DFT results

BaZn$_2$Sb$_2$ (#164) was studied in MACE-MPA-0 (machine-learned potential), where its formation energy equals -0.5 eV per atom.
A substitutional Al impurity at the Ga site (Al$_{Ga}$) (site 2 of 6) in Ga$_6$As$_5$Sb (#6) (1 out of 24) was studied in DFT (PBEsol), where its substitution energy equals -0.2 eV.
La4AsPSe2 (C2) was studied in optPBE-vdW (remark: doubtful: it includes the strain energy of another functional's geometry), where its energy of mixing from La2AsSe and La2PSe in the C2/c structure equals 1.999 meV/atom.
Within DFT-LDA, the (001) face of In$_4$Bi (#12) (film thickness 16.5 Å) (remark: doubtful: it includes the strain energy of another functional's geometry) is found to have a surface energy of 0.5 J/m².
Within HISS, Ba$_3$MoO$_6$ (#12) is found to have a theoretical smallest direct gap of 4.399 eV and a hole mass (harmonic mean over directions) of 1.672 m_e.
A substitutional Au impurity at the Cu site (Au$_{Cu}$) in Y$_2$Rh$_3$Cu (#166) (1 out of 4) was studied in optB88-vdW (remark: doubtful: it includes the strain energy of another functional's geometry), where its substitution energy equals -0.2 eV.
Within HISS, a substitutional F impurity at the O site (F$_{O}$) in MgLa$_2$YO (#123) (1 out of 6) is found to have a density of states within about 0.4 eV of the Fermi level of 0.700 states/eV per atom.
Within HISS, a neutral Hf vacancy (V$_{Hf}$) (site 1 of 2) in HfAs (#160) (28-atom supercell) is found to have a density of states within about 0.4 eV of the Fermi level of 0.322 states/eV per atom.
Within HSE06 hybrid DFT, a neutral Ge interstitial (Ge$_{i}$) in PtGeTe (#198) (relative to the pure elements, supercell of 24 atoms) (remark: doubtful: it includes the strain energy of another functional's geometry) is found to have a formation energy of 3.3 eV.
K2NaCdF6 (I4/m) was studied in DFT (PBEsol), where its volume equals 16 Å³ per atom.
A substitutional Cd impurity at the Zn site (Cd$_{Zn}$) in ZnTiSiO$_5$ (#9) (1 out of 4) was studied in HSE06 hybrid DFT, where its theoretical widest gap near the Fermi level equals 4.654 eV and its theoretical gap between filled and empty levels equals 4.654 eV.
The (110) face of Ta$_5$Mo$_4$Ni (#123) (film thickness 6.8 Å) was studied in BEEF-vdW, where its work function equals 4.9 eV.
Within HSE06 hybrid DFT, Be2Si2As3P (C2) is found to have a density of 3.752 g/cm³, a mean distance to the nearest neighbour of 2.227 Å, a lattice constant a of 11.75 Å, a lattice constant b of 5.273 Å, a lattice constant c of 5.267 Å and a β of the conventional cell of 116.5 °.
Within PBEsol+D3(BJ), a neutral In vacancy (V$_{In}$) (site 3 of 4) in In$_7$NP$_6$ (#44) (relative to the pure elements, supercell of 28 atoms) (remark: doubtful: it includes the strain energy of another functional's geometry) is found to have a formation energy of 4.8 eV.
Within HISS+SOC, the (110) face of chalcopyrite CdSiP$_2$ (film thickness 18.0 Å) is found to have an electron affinity of 4.1 eV.
Within PBEsol+DMFT, the (001) face of CaNiSi$_2$ (#63) (film thickness 3.9 Å) is found to have a theoretical band gap of 0.0 eV.
The (010) surface of Sn2Te5 (C2/m) (6.4 Å film) was studied in HSE06 hybrid DFT, where its ionization energy equals 4.6 eV.
The (110) surface of Ba4SbBr5 (C2/m) (19.0 Å film) was studied in HSE12, where its theoretical smallest direct gap equals 2.391 eV.
Within HSE06 hybrid DFT, Ni$_2$Co$_4$PdPt (#6) is found to have a magnetic moment of 1.4 μB per atom.
Within r2SCAN meta-GGA, the (101) surface of V2MnRu3 (P4/mmm) (5.7 Å film) (remark: not the ground state) is found to have a work function of 4.1 eV.
The (11$\bar{2}$0) face of CoAg$_2$Al$_2$ (#160) (film thickness 8.4 Å) was studied in r2SCAN meta-GGA, where its density of states within about 0.2 eV of the Fermi level equals 0.427 states/eV per atom, its spin polarisation near the Fermi level equals -11.30 % and its largest spin moment on one atom equals 1.875 μB.
A (11-20) film of ZrAuGa (thickness ≈ 9 Å, Cu substituted for the outermost Au) was studied in DFT (PBEsol), where its theoretical band gap equals 0.0 eV.
Mn4VFeGe2N2 (I422) was studied in PBEsol+DMFT (remark: doubtful: the result may owe much to the strain of another method's geometry), where its largest lasting moment of a d shell in the paramagnet equals 2.423 μB and its largest instantaneous moment of a d shell equals 2.942 μB.
A neutral N interstitial in Ba2Pd3In (R-3m) (24-atom cell, from the pure elements) was studied in HSE06 hybrid DFT (remark: doubtful: it includes the strain energy of another functional's geometry), where its formation energy equals 1.0 eV.